{"compound": "YTiB4", "space_group": "Pmmm, no. 47", "system": "periodic 1/1 multilayer", "method": "r²SCAN", "average distance d_avg from Ti to the 12 nearest atoms [Å]": 2.503}